Calculated properties

Formula, Space group, measured, Functional, Remark, Heat of formation [eV atom⁻¹]
MgRuCo2C (magnesium ruthenium cobalt carbide), P4/mmm, -, SevenNet-0 (machine-learned potential), -, -0.1
TaFeAs (tantalum iron arsenide), P-62m, -, PET-OMat-S (machine-learned potential), -, -0.3
K-In compound K2In, P6/mmm, -, AM05, -, 0.0
NiTiO3 (nickel titanium oxide), R-3, NiTiO3 (trigonal): formation enthalpy -1202.1 kJ/mol (298 K), r²SCAN, -, -2.5
teepleite (Na2H4BO4Cl), -, -, MACE-MPA-0+D3(BJ) (machine-learned potential), -, -1.8
NaC, Immm, NaC (I41/acd): formation enthalpy 0.04446 eV/atom (298 K), DFT-LDA, -, 0.4
UIr2Si2 (uranium iridium silicide), P4/nmm, -, HSE, not the ground state; doubtful: it includes the strain energy of another functional's geometry, -1.2
Fe-Co-Pt compound FeCoPt2, P4/mmm, -, GGA-PBEsol, -, -0.2
Ba4Zn2Al, R-3m, -, r2SCAN+SOC, doubtful: it includes the strain energy of another functional's geometry, -0.1
Ca4HgPb2, R-3m, -, MS2, doubtful: it includes the strain energy of another functional's geometry, -0.6
CaAuAl, Pnma, -, r²SCAN, -, -0.8
RbCuC2 (rubidium copper carbide), P42/mmc, -, r2SCAN+rVV10, -, 0.2